{"compound": "tetragonal Na₄O₅U (001) surface", "space_group": "I4/m", "system": "6.9-Å-thick slab", "method": "TASK", "calculated band-gap energy [eV]": 2.22}
{"compound": "orthorhombic Cs₂PdTe₂ (010) surface", "space_group": "Immm", "system": "12.3-Å-thick slab", "method": "DFT-HSE06", "calculated band-gap energy [eV]": 0.68}